Computed values

D88 Zr5Si3, Ga_Si, on 1 of 12 sublattice sites
functional: HSE06
average DOS within approximately ±0.4 eV of the Fermi level: 0.369 states/eV per atom

GaAl2P3 in C2221, (110) surface, 5.2 Å film
functional: mBEEF
CBM depth below vacuum: 4.13 eV